DFT results

With r2SCAN with HSE06 band edges, we obtain for barium metaniobate (BaNb₂O₆) (Pbam, #55) (remark: only lower bounds) a p-type Fermi-level pinning energy relative to the valence band maximum of 1.24 eV and a depth of the n-type pinning level below E_C of -0.34 eV. With r2SCAN+rVV10, we obtain for a configurationally random alloy of In₀.₈₆₇Ru₀.₁₃₃Sb (F4̄3m, #216) an enthalpy of formation of -0.07 eV/atom. With r2SCAN meta-GGA, we obtain for the (331̄) face of MgZn₂Se₃ (Cc, #9) (top layer MgZn₂Se₃, then MgZn₂Se₃) a mean specific surface energy of 0.45 J/m^2 and an average isotropic surface stress (positive = tensile) of 0.3 N/m. Calculations on Sm on Bi's site in Bi2MgO4 (C2/m) with HSE06 hybrid DFT (remark: 4f levels left out) yield a trap level E_t − E_v (2+/+) of 0.30 eV, a trap depth E_c − E_t (2+/+) of 2.93 eV, a trap level E_t − E_v (+/0) of 0.32 eV and a trap depth E_c − E_t (+/0) of 2.91 eV.